DFT results

Compound	Space group	Case	Theory	Remark	ΔEf [eV]
intermetallic LaMn12	I4/mmm	neutral Mn vacancy (V_Mn) (10-fold site), 26-atom cell, Mn-rich	r2SCAN	doubtful: it includes the strain energy of another functional's geometry	-0.2
IrCoPbO6	P312	neutral O vacancy, 27-atom cell, from the pure elements	PBEsol	doubtful	2.3
ordered In0.6Ga0.4Te	C2/m	neutral Te antisite on the In site (Te_In) (site 2 of 2), 30-atom cell, from the pure elements	r2SCAN+D3(BJ)-ATM	-	1.2
ordered Cd0.6Zn0.4S0.6Se0.4	Imm2	neutral Cd vacancy (V_Cd) (next to 2 S and 2 Se), 30-atom cell, from the pure elements	HSE06	doubtful: it includes the strain energy of another functional's geometry	3.4
intermetallic Pt9Cu2In	P4/mmm	neutral Cu antisite on the Pt site (Cu_Pt) (site 2 of 4), 24-atom cell, from the pure elements	AM05	doubtful: it includes the strain energy of another functional's geometry	0.2
ordered Cd0.2Hg0.6Zn0.2S	Cm	neutral H in an interstitial position (H_i), 30-atom cell, from the pure elements	HSE06	doubtful: it includes the strain energy of another functional's geometry	1.4
ordered Sc0.25In0.25Ga0.5N	R-3m	neutral Sc vacancy (V_Sc), 32-atom cell, from the pure elements	PBEsol	doubtful	8.5
TiMnCoGe (titanium manganese cobalt germanide)	F-43m	neutral Ge antisite on the Co site (Ge_Co), 32-atom cell, from the pure elements	PBEsol	doubtful	2.8
intermetallic Au12CuIn3	Amm2	neutral Au vacancy (V_Au) (site 1 of 7), 32-atom cell, from the pure elements	r2SCAN+D3(BJ)-ATM	-	0.5
Sr3Zn2Sn2	Immm	neutral Sn interstitial, 35-atom cell, from the pure elements	MS0	doubtful: it includes the strain energy of another functional's geometry	0.3
Ge2Si	P21	neutral Ge vacancy (V_Ge) (site 4 of 4), 24-atom cell, Si-rich	mBEEF	doubtful: it includes the strain energy of another functional's geometry	3.0
sudovikovite (PtSe2)	-	neutral N in an interstitial position (N_i), 27-atom cell, Se-rich	optB86b-vdW	doubtful: it includes the strain energy of another functional's geometry	2.9